Simulation summary

Within DFT (r2SCAN), LaPd2Al3 (space group Cmcm) is found to have an Im ε_inter at ħω = 0.5 eV of 54, an Im ε_inter at ħω = 0.75 eV of 38, an Im ε_inter at ħω = 1 eV of 28, an Im ε_inter at ħω = 1.25 eV of 26, an Im ε_inter at ħω = 1.5 eV of 24 and an Im ε_inter at ħω = 2 eV of 19.